Simulation summary

When α-Si3N4 (shear strain of +1.8% between the [0001] and [11-20] directions) is calculated with GFN1-xTB (tight binding), the average electron effective mass is 0.89 m₀. As measured, Si3N4 (amorphous) has an electron mass of 0.5 m_e (film, approximate value). When Al4NP2As in Pm is calculated with DFT-HSE06, the calculated minimum vertical band gap is 0.424 eV. We ran DFT-r2SCAN on MoAl12 in Im-3, #204 and found that its density of states N(E) averaged over approximately E_F ± 0.4 eV is 0.314 states/eV per atom. We ran PET-OMat-S (machine-learned potential) on Cs3RuO4 in I4/mmm, #139 and found that its cell volume per atom is 24.0 Å^3/atom. When H2Zn2O3 in P-3m1, #164 is calculated with rev-vdW-DF2, the E_form is -1.27 eV atom⁻¹. We ran WC on MgAl2Se4 in Ima2, #46 (Ima2 ordering) (remark: doubtful: it includes the strain energy of another functional's geometry) and found that its E_form is -0.92 eV atom⁻¹. When BaF2 in P4/nmm, #129 ([110] axis strained uniaxially by -1.5%) is calculated with DFT-PBEsol, the energy difference ΔE with respect to the unstrained lattice is 0.520 meV atom⁻¹ and the σ_uniaxial (tensile > 0) is -0.642 GPa. We ran DFT-r2SCAN on Pb4GeS5 in I4, #79 and found that its direction-averaged hole mass m_h (harmonic mean) is 0.231 m₀.